## Mn-Cd-Ga compound Mn₂Cd₅Ga (space group Pbam, No. 55)
PET-OMat-S (machine-learned potential) results
remark: without LO-TO splitting
highest zone-center phonon: 159 cm-1

## Ti2Ag2ZnF14 (space group C2/m)
DFT-HSE06 results
mean distance from the Ti site to its 7 nearest neighbours: 1.940 Å